{"formula": "cubic InCuRhNb", "sg": "F-43m", "case": "(1 1 0)-oriented surface, 11.1 Å film", "xc": "DFT-PBEsol", "surface energy [J m-2]": 1.9}
{"formula": "tetragonal CdTl2GeS4", "sg": "I-42m", "case": "(1 0 0)-oriented surface, 7.7 Å film", "xc": "DFT-PBEsol", "surface energy [J m-2]": 0.2}
{"formula": "Ti3Zn2Ga", "sg": "P4/mmm", "case": "(110) surface, 7.9 Å film", "xc": "DFT-HSE06", "remark": "doubtful: it includes the strain energy of another functional's geometry", "surface energy [J m-2]": 1.8}
{"formula": "trigonal In2CuAgNi2", "sg": "P3m1", "case": "(11-20)-oriented surface, 4.3 Å film", "xc": "TM", "remark": "doubtful: it includes the strain energy of another functional's geometry", "surface energy [J m-2]": 1.3}
{"formula": "rhombohedral VTiZr2N4", "sg": "R3m", "case": "(11-20)-oriented surface, 7.7 Å film", "xc": "HSE03", "remark": "doubtful: it includes the strain energy of another functional's geometry", "surface energy [J m-2]": 2.4}
{"formula": "orthorhombic Al2In3N2P3", "sg": "Imm2", "case": "(0 1 0)-oriented surface, 5.8 Å film", "xc": "r²SCAN+rVV10", "surface energy [J m-2]": 1.2}
{"formula": "orthorhombic AgAu5", "sg": "Cmmm", "case": "(1 0 0)-oriented surface, 12.4 Å film", "xc": "PBEsol+D3(BJ)", "remark": "doubtful: it includes the strain energy of another functional's geometry", "surface energy [J m-2]": 2.1}
{"formula": "tetragonal ZnMn2Zr3", "sg": "P4/mmm", "case": "(1 1 0)-oriented surface, 9.0 Å film", "xc": "MS1", "remark": "doubtful: it includes the strain energy of another functional's geometry", "surface energy [J m-2]": 1.9}
{"formula": "orthorhombic Zn5Pt6Mn", "sg": "Cmmm", "case": "(0 1 0)-oriented surface, 18.1 Å film", "xc": "DFT-r2SCAN", "remark": "not the ground state", "surface energy [J m-2]": 1.8}
{"formula": "hexagonal AlAuNb", "sg": "P-6m2", "case": "(11-20)-oriented surface, 10.9 Å film", "xc": "MS-B86bl", "remark": "doubtful: it includes the strain energy of another functional's geometry", "surface energy [J m-2]": 1.7}
{"formula": "monoclinic Ga2Au8Sc", "sg": "C2/m", "case": "(0 0 1)-oriented surface, 13.0 Å film", "xc": "DFT-r2SCAN", "remark": "doubtful: it includes the strain energy of another functional's geometry", "surface energy [J m-2]": 0.8}
{"formula": "orthorhombic BiIrS", "sg": "Pca2_1", "case": "(1 0 0)-oriented surface, 9.2 Å film", "xc": "HISS+SOC", "remark": "doubtful: it includes the strain energy of another functional's geometry", "surface energy [J m-2]": 1.1}
{"formula": "cubic WV3", "sg": "Fm-3m", "case": "(1 1 0)-oriented surface, 4.3 Å film", "xc": "r²SCAN+SOC", "remark": "doubtful: it includes the strain energy of another functional's geometry", "surface energy [J m-2]": 2.9}
{"formula": "trigonal SnAlBaH", "sg": "P3m1", "case": "(11-20)-oriented surface, 11.4 Å film", "xc": "DFT-HSE06", "surface energy [J m-2]": 0.8}
{"formula": "rhombohedral MoTiC2", "sg": "R-3m", "case": "(10-10)-oriented surface, 4.4 Å film", "xc": "PET-OMat-S (machine-learned potential)", "surface energy [J m-2]": 3.2}
{"formula": "orthorhombic In5Ag", "sg": "Cmmm", "case": "(0 1 0)-oriented surface, 13.1 Å film", "xc": "r²SCAN+D3(BJ)", "surface energy [J m-2]": 0.5}